{"formula": "CrSr3Sb2O9", "sg": "P-3m1, No. 164", "xc": "DFT (r2SCAN)", "average spin moment per Cr atom including induced moments [μ_B]": 3.52}
{"formula": "SnCe2H2", "sg": "I4/mmm, No. 139", "xc": "DFT (r2SCAN)", "resistivity–mean free path product along the worst axis [×10⁻¹⁶ Ω m²]": 77.0}